Simulation summary

Calculations on In₂SeS [No. 156] (P3m1 ordering, 17% unlike pairs) with PBE+D3 (remark: doubtful: it includes the strain energy of another functional's geometry) yield a total energy with respect to the P-6m2 configuration with 33% unlike-atom pairs of -0.017 meV/atom.